Crystal  Space group  System  Method  Remark  Result
MoO2  Fm-3m  F substituting for O, 1 in 32  DFT (PBEsol)  -  total magnetization of the cell 31 μ_B; largest single-site spin moment (m_max) 1.349 μ_B
2H-WSe2  -  Ni substituting for W (Ni_W), 1 in every 18 substituted  rVV10  doubtful: the moment doesn't fit the electron count, so bands are partly filled on this k-mesh  total magnetization of the cell 1.012 μ_B; largest single-site spin moment (m_max) 0.332 μ_B
tetragonal BaBr2F8  I-4  neutral Ba vacancy (V_Ba) (12-fold site), 44-atom simulation cell  DFT (r2SCAN)  -  total magnetization of the cell 2 μ_B; largest single-site spin moment (m_max) 0.108 μ_B
pyrochlore-type In2Si2O7  -  Pb substituting for In (Pb_In), 1 in every 8 substituted  r2SCAN+rVV10  doubtful: the moment doesn't fit the electron count, so bands are partly filled on this k-mesh  total magnetization of the cell 0.779 μ_B; largest single-site spin moment (m_max) 0.178 μ_B
Li7VN4  P42/nmc  neutral Li vacancy (next to 5 Li, 4 N and 1 V), 48-atom cell  r2SCAN+D3(BJ)-ATM  doubtful: the moment doesn't fit the electron count, so bands are partly filled on this k-mesh  total magnetization of the cell 0.852 μ_B; largest single-site spin moment (m_max) 0.207 μ_B
trigonal CsHgTlCl6 (cesium mercury thallium chloride)  P312  Pb substituting for Tl (Pb_Tl), 1 in every 6 substituted  TASK  -  total magnetization of the cell 1 μ_B; largest single-site spin moment (m_max) 0.231 μ_B
rhombohedral CoB2SnO6  R-3  N substituting for O (N_O), 1 in every 18 substituted  DFT (LDA)  doubtful: the moment doesn't fit the electron count, so bands are partly filled on this k-mesh  total magnetization of the cell 9.896 μ_B; largest single-site spin moment (m_max) 2.670 μ_B
trigonal BaCo2F6 (barium cobalt fluoride)  P-31m  Mn substituting for Co (Mn_Co), 1 in every 6 substituted  SOGGA  -  total magnetization of the cell 20 μ_B; largest single-site spin moment (m_max) 4.547 μ_B
K2CuNbS4  Fddd  Zn substituting for Cu, 1 in 4  r2SCAN+rVV10  -  total magnetization of the cell 1 μ_B; largest single-site spin moment (m_max) 0.350 μ_B
MnSb2S4  P-1  Cl substituting for S (site 2 of 4), 1 in 16  DFT (r2SCAN)  not the ground state; doubtful: the moment doesn't fit the electron count, so bands are partly filled on this k-mesh  total magnetization of the cell 20.33 μ_B; largest single-site spin moment (m_max) 4.452 μ_B
tetragonal Pd3NiS4 (palladium nickel sulfide)  P42/m  neutral Ni vacancy (V_Ni), 32-atom simulation cell  DFT (PBEsol)  doubtful  total magnetization of the cell 0.312 μ_B; largest single-site spin moment (m_max) 0.031 μ_B
Sr2H3B5O11  C2  N substituting for O (site 6 of 6), 1 in 22  DFT (r2SCAN)  -  total magnetization of the cell 1 μ_B; largest single-site spin moment (m_max) 0.469 μ_B
Na2CrF4  P21/c  Br substituting for F (3-fold site), 1 in 16  DFT (LDA)  -  total magnetization of the cell 16 μ_B; largest single-site spin moment (m_max) 3.990 μ_B
pyrite-type PbO2  -  Co substituting for Pb (Co_Pb), 1 in every 8 substituted  DFT (PBEsol)  doubtful: the moment doesn't fit the electron count, so bands are partly filled on this k-mesh  total magnetization of the cell 1.237 μ_B; largest single-site spin moment (m_max) 0.873 μ_B
stannite Cu2HgSiTe4  -  Pb substituting for Hg (Pb_Hg), 1 in every 4 substituted  rMS-RPBEl  doubtful  total magnetization of the cell 0.162 μ_B; largest single-site spin moment (m_max) 0.018 μ_B
La2Sn2O7 pyrochlore  -  Cu substituting for Sn (Cu_Sn), 1 in every 8 substituted  DFT (r2SCAN)  -  total magnetization of the cell 1 μ_B; largest single-site spin moment (m_max) 0.487 μ_B
monoclinic Sc2Br2Cl  C2/m  neutral Sc self-interstitial (Sc_i), 30-atom simulation cell  r2SCAN+D3(BJ)  doubtful  total magnetization of the cell 1 μ_B
Cu2ZnSiS4  Pc  Sb substituting for Si, 1 in 4  DFT (LDA)  -  total magnetization of the cell 0.908 μ_B; largest single-site spin moment (m_max) 0.156 μ_B
P2WO8  -  Si substituting for P (Si_P) in a sheet, 1 in every 6 substituted  r2SCAN+rVV10  doubtful: the cell isn't fully relaxed  total magnetization of the cell 1 μ_B; largest single-site spin moment (m_max) 0.632 μ_B
orthorhombic CuSiO3  Pmma  vanadium substituting for Si, 1 in every 8 substituted  DFT (r2SCAN)  not the ground state; doubtful  total magnetization of the cell 7 μ_B; largest single-site spin moment (m_max) 0.722 μ_B
ilmenite NiTiO3  R-3  Lu substituting for Ti (Lu_Ti), 1 in every 8 substituted  r2SCAN+rVV10  not the ground state  total magnetization of the cell 15 μ_B; largest single-site spin moment (m_max) 1.641 μ_B
CaLaAuSn  F-43m  Sb substituting for Sn, 1 in 8  hybrid DFT (HSE06)  doubtful  total magnetization of the cell 1 μ_B
trigonal Ga6N2P3As  P3m1  Se substituting for As (Se_As), 1 in every 4 substituted  DFT (r2SCAN)  doubtful: the moment doesn't fit the electron count, so bands are partly filled on this k-mesh  total magnetization of the cell 0.556 μ_B; largest single-site spin moment (m_max) 0.040 μ_B
chalcopyrite CuInS2  -  Fe substituting for In (Fe_In), 1 in every 8 substituted  DFT (r2SCAN)  -  total magnetization of the cell 5 μ_B; largest single-site spin moment (m_max) 3.617 μ_B
monoclinic CaY2Se4 (calcium yttrium selenide)  P2/m  Sb substituting for Se (Sb_Se) (4-fold site), 1 in every 16 substituted  DFT (r2SCAN)  -  total magnetization of the cell 1 μ_B; largest single-site spin moment (m_max) 0.440 μ_B
orthorhombic Cs2TiP2 (cesium titanium phosphide)  Ibam  Nb substituting for Ti (Nb_Ti), 1 in every 6 substituted  r2SCAN+rVV10  -  total magnetization of the cell 1 μ_B; largest single-site spin moment (m_max) 0.290 μ_B
trigonal Ba3Ru2NiO9 (barium ruthenium nickel oxide)  P-3m1  Re substituting for Ru (Re_Ru), 1 in every 4 substituted  LDA+U  not the ground state; doubtful: the moment doesn't fit the electron count, so bands are partly filled on this k-mesh  total magnetization of the cell 7.984 μ_B; largest single-site spin moment (m_max) 1.722 μ_B
monoclinic Cd4Zn2S5Te  Cm  neutral Cd vacancy (V_Cd) (site 1 of 4), 24-atom simulation cell  vdW-DF2  doubtful: the moment doesn't fit the electron count, so bands are partly filled on this k-mesh  total magnetization of the cell 0.890 μ_B; largest single-site spin moment (m_max) 0.155 μ_B
rhombohedral Mg2CeNi9 intermetallic  R-3m  Co substituting for Ni (Co_Ni) (site 1 of 3), 1 in every 36 substituted  DFT (PBEsol)  doubtful  total magnetization of the cell 6.005 μ_B
TiV2MoO6  R3  Ta substituting for Ti, 1 in 4  r2SCAN+rVV10  doubtful  total magnetization of the cell 9 μ_B; largest single-site spin moment (m_max) 2.171 μ_B
rhombohedral BiFeO3  -  Ta substituting for Fe (Ta_Fe), 1 in every 6 substituted  DFT (PBEsol)  doubtful: the cell isn't fully relaxed  total magnetization of the cell 4.253 μ_B; largest single-site spin moment (m_max) 3.508 μ_B
β-SeO2  -  Fe substituting for Se (Fe_Se) (site 1 of 2), with 6.25% iron  LDA+U  -  total magnetization of the cell 4 μ_B; largest single-site spin moment (m_max) 3.306 μ_B